First-principles data

Formula  Space group  Functional  Debye temperature ΘD from the average sound velocity [K]
potassium magnesium tin sulfide (K₂MgSnS₄)  #121  PBEsol  259.5
BeLi₂SiTe₄  #82  PBEsol  198.5